First-principles data

Task: estimate the r²SCAN+rVV10 result for the H_i defect in InGa7Sb8 (F-43m, no. 216).
Answer: binding energy of one added H atom -1.51 eV, volume that one added H atom takes up 17.0 Å³ and change of the cell's net moment with one H atom added 0.00 μB

Task: estimate the r2SCAN result for the H_i defect in Pd5AgTe (P4/mmm, no. 123).
Answer: binding energy of one added H atom -0.02 eV, volume that one added H atom takes up 1.9 Å³ and change of the cell's net moment with one H atom added 0.00 μB